Simulation summary

| crystal | system | method | remark | k<sub>stretch</sub>(C–Al) for the nearest Al [eV/Å²] | k<sub>stretch</sub>(C–Al) for the 2nd–3rd closest Al atoms to C [eV/Å²] | spring constant along the line from carbon to the 4th closest aluminum atom [eV/Å²] |
|---|---|---|---|---|---|---|
| 2H-AlN | C incorporated on the N sublattice (C<sub>N</sub>), neutral, 1 unpaired electron | GGA-PBEsol | from a small supercell, whose images affect the defect strongly; rough, as a distortion around the defect is nearly unstable; the force constants are rough; sensitive to a small gap between the defect's levels | 12.1 | 9.8 | 5.1 |